First-principles data

compound & symmetry & case & method & remark & result \\
\hline
hydroxyl-covered MgO(111) bearing 13.1 bridge-bonded OH per nm² & - & O atom (bonded to Mo; accepting an H bond from O; one of 2 alike) of intact adsorbed MoO2Cl2, areal coverage of 1.09 per square nanometer & r2SCAN ΔSCF on r2SCAN+rVV10 geometries & not checked against measurements; a bond of the surface opens & initial-state contribution to the O 1s core-level shift relative to O bonded to Mo in gas-phase MoO2Cl2 -2.80 eV \\
a single Mg adatom on Mo(211) & - & - & RPBE & the same calculation in r2SCAN+rVV10 missed its lab check on metal adatoms & atomic adsorption energy with respect to the isolated atom (negative means binding) -2.003 eV \\
OH-terminated m-ZrO2(-111) (4.5 bridging OH nm⁻²) & - & N atom (in C4H13HfN2O; bonded to 2 C and Hf, and to Zr of the surface) of the adsorbed product of the step O-Hf(NMe2)3* + H2O → O-Hf(NMe2)2(OH)* + HNMe2 (earlier: Hf(NMe2)4 binds at O-H and loses NMe2 as HNMe2), areal coverage of 0.75 per square nanometer & r2SCAN on r2SCAN+rVV10 geometries & the product may have lower forms & net Bader charge of the nitrogen atom in the ground state -1.31 e; Bader charge on core-ionised N, counting the hole's positive charge -1.22 e; Bader electron gain ΔN of the adsorbate in response to core ionization (overestimates the transferred charge) 0.22 \\
(101) surface of α-cristobalite SiO2 with 4.9 Q³ silanols/nm² & - & band of the bend of OH bonded to Hf and Si (one mode per cell) at the reacting site after the step O-HfI3* + H2S → O-HfI2(SH)* + HI (earlier: HfI4 binds at O-H and loses I as HI), cell covering 1.6 square nanometres & r2SCAN+rVV10 & not checked against measurements; the product may have lower forms & infrared band strength per cell for out-of-plane polarisation 170 km/mol \\
single Nb atom on freestanding 1T-ZrS2 monolayer with two S vacancies at nearest sites on opposite faces & - & - & r2SCAN+rVV10 & this method missed its lab check; includes a lasting relaxation of the sheet; the empty opening is metastable & E_bind at the most favourable binding site, free-atom reference, positive when bound 5.34 eV; transition-state energy for penetration relative to the free atom -3.69 eV; most favorable site energy measured from bulk niobium 1.43 eV; saddle-point energy for Nb permeation through the sheet, relative to bulk Nb 3.07 eV; energy relative to an adatom on the pristine sheet at its deepest site -0.34 eV; transition-state energy of through-layer migration, adatom on the pristine layer as reference 1.31 eV \\
MoOBr adsorbed on Si-terminated Mo5Si3(110) & - & - & r2SCAN+rVV10//rev-vdW-DF2 & the same calculation in rev-vdW-DF2 missed its lab check on binding energies & harmonic Gibbs free energy of adsorption at 10 Pa and 200 °C -3.55 eV; harmonic Gibbs free energy of adsorption at 10 Pa and 300 °C -3.25 eV; harmonic Gibbs free energy of adsorption at 10 Pa and 400 °C -2.95 eV \\
heavily Zn-doped Si3Ge (P-4m2) with 2.08% substitution on the Si sublattice (7.5×10²⁰ cm⁻³) & - & ordered alloy host, neutral periodic dopants, site surrounded by 2 Si and 2 Ge, undoped r2SCAN lattice kept, Wyckoff site symmetry mm2, no SOC & TASK on r2SCAN geometries & not checked against measurements; another form is close in energy, and other methods may prefer it & E_V − E_F (undoped host with the same number of holes in jellium) 0.476 eV \\
Br + RhH(CO)4 → HBr + Rh(CO)4 (abstraction, gas phase) & - & - & transition-state theory with Eckart tunneling on PW6B95-D3(BJ)//ωB97X-D3(BJ) & not checked against measurements; in ωB97M-V at 300 °C it's limited by collisions, so only an upper bound; overstated, as the saddle lies below the reactants & log10 of the high-pressure-limit rate constant (cm³ molecule⁻¹ s⁻¹) at 100 °C -9.5; log10 of the high-pressure-limit rate constant (cm³ molecule⁻¹ s⁻¹) at 200 °C -9.5; log10 of the high-pressure-limit rate constant (cm³ molecule⁻¹ s⁻¹) at 300 °C -9.5; log10 of the high-pressure-limit rate constant (cm³ molecule⁻¹ s⁻¹) at 400 °C -9.4 \\
diamond-cubic Ge & Fd-3m & Ag on Ge's site, at the measured lattice, charge -2, spin 1/2, about Cs symmetry, nucleus: Ag with 4 Ge at 2.43 to 2.48 Å, part of the defect, 2.48 Å from the atom with the most spin & HSE06 & transition-metal guests' couplings missed their lab check; probably depends on the cell's size; sensitive to the k-mesh; rough, as it's sensitive to the k-mesh; the orbital term is left out, and may be large & principal ¹⁰⁷Ag hyperfine coupling constant of smallest magnitude -14.7 MHz; intermediate-magnitude principal value of the ¹⁰⁷Ag hyperfine tensor 24.5 MHz; principal ¹⁰⁷Ag hyperfine coupling constant of largest magnitude 29.7 MHz; core-polarization part of the isotropic ¹⁰⁷Ag hyperfine coupling 2.29 MHz \\
nitrided SiO2 on the (0001) and (000-1) faces of 4H-SiC & - & interstitial H (charge 0; spin moment 1 μB; 1.1 Å into the amorphous SiO2 from the interface at the Si face (0001) of 4H-SiC; nearest its centre are H at 0.0 Å, C at 1.1 Å and H at 1.8 Å) in a stack & PBEsol on HSE06 geometries & atoms' shifts narrowly missed their lab check; one small model of the interface & initial-state O 1s binding energy shift due to the defect, for a single atom 3.9 Å from the defect centre -0.07 eV; initial-state C 1s binding energy shift due to the defect, for a single atom 3.9 Å from the defect centre 0.11 eV \\
OsAl & Pm-3m & I_i diffusion, ground state I on an Al site with the Al atom pushed out, 1 bar each of HI and H2, dilute limit, no compound formation & r2SCAN+rVV10 + harmonic transition-state theory on rescaled r2SCAN geometries and vibrations & not checked against measurements; the lowest interstitial has a host atom off its site, which may take a high barrier to reach; the small cell strains the interstitial, raising its energy; the small cell strains the saddle, raising its energy; one saddle of the network is mostly a move of host atoms, with an assumed prefactor; reaching this path from the most stable site may cost more & common logarithm of the permeability coefficient in atoms per metre per second at 100 °C -139.5; common logarithm of the permeability coefficient in atoms per metre per second at 400 °C -70.0; common logarithm of the permeability coefficient in atoms per metre per second at 800 °C -37.7 \\
polar orthorhombic hafnium oxide & Pca21 & Sr-Y pair (Sr_Hf–Y_Hf), charge 0, spin 1/2, about C1 symmetry, nucleus: Hf with 7 O at 2.06 to 2.20 Å, 2.12 Å from the atom with the most spin & PBEsol on HSE06 geometries & a lower, rearranged state exists; the electron may be partly the host's own & integrated spin magnetization in the atom's Voronoi volume -0.013 electrons \\
amorphous In-Ga-Zn-O (In:Ga:Zn = 1:4:1) & - & O atom (bonded to 2 Ga and 2 Zn at 1.88 to 2.15 Å), pristine, quenched model 7 & r2SCAN with semicore states & such values missed their lab check; a learned potential made the glass & nuclear quadrupole coupling constant C_Q of ¹⁷O -1.56 MHz \\
4H-silicon carbide & - & substitutional Ca impurity at the Si site (Ca_Si), 4H polytype, charge +1, spin 3/2, on the quasi-cubic site of Si, about Cs symmetry, nucleus: Si with 4 C at 1.86 to 1.89 Å, 1.86 Å from the atom with the most spin, mean of 6 alike & DD-PBE0 on HSE06 geometries & a state with opposed spins is lower; the ground state is unsure & integrated spin magnetization in the atom's Voronoi volume 0.003 electrons \\
bare (10-10) β-Si3N4 & - & C atom (in C3H9Si; bonded to 3 H and Si; C-Si 1.88 Å) of reacted SiMe3Cl (split into C3H9Si (on N) and Cl (on Si)), areal coverage of 0.76 per square nanometer & HSE06 ΔSCF on r2SCAN+rVV10 geometries & its lab check passed, but had no case like this; other products may be lower & C 1s binding energy (referenced to the vacuum level of the adsorbate-free surface, calibrated to one measured line) 289.58 eV \\
Al3Sc (scandium trialuminide) & Pm-3m & Cu3Au-type (L1_2) structure, compressive loading along [110], other stress components fully relaxed & r2SCAN & - & separation r(Al–Al) of the neighboring atoms pulled apart most under compression to 10% strain 2.929 Å; separation r(Al–Al) of the neighboring atoms pulled apart most under compression to 12% strain 2.941 Å; separation r(Al–Al) of the neighboring atoms pulled apart most under compression to 14% strain 2.960 Å; separation r(Al–Al) of the neighboring atoms pulled apart most under compression to 16% strain 2.964 Å \\